{"formula": "TiWN2", "sg": "P-6m2", "xc": "DFT-PBEsol", "a-axis lattice constant [Å]": 2.843, "unit-cell edge length c [Å]": 5.566}
{"formula": "delta-WN", "sg": "P-6m2", "xc": "DFT-PBE", "a-axis lattice constant [Å]": 2.869, "unit-cell edge length c [Å]": 2.902, "experiment": "a = 2.893, c = 2.826 Å (simple hexagonal, 298 K)"}